At the PET-OMat-S (machine-learned potential) level, In₂Al₂N₃Sb (#6) ((100) in-plane biaxial strain of +1.5%) shows an atomic volume of 17.4 Å³/atom.